| compound | space group | case | functional | remark | indium-115 quadrupole coupling constant eQV_zz/h [MHz] | Voronoi spin population of the atom [electrons] |
|---|---|---|---|---|---|---|
| c-In2O3 | - | Tc_In defect, charge +1, spin 3/2, on the In site with 6 O at a mean 2.18 Å, about S6 symmetry, nucleus: In with 6 O at 2.12 to 2.27 Å, 3.35 Å from the atom with the most spin, mean of 6 alike | r2SCAN on HSE06 geometries | - | 139 | 0.011 |
| InGaZnO4 | P2/m | v_O defect, Ga and Zn ordered in rows, charge +1, spin 1/2, on the O site with 3 In and 1 Zn at a mean 2.12 Å, about Cs symmetry, nucleus: In with 6 O at 2.15 to 2.21 Å, 5.81 Å from the atom with the most spin | PBEsol on HSE06 geometries | this charge is never the stable one | 148 | 0.003 |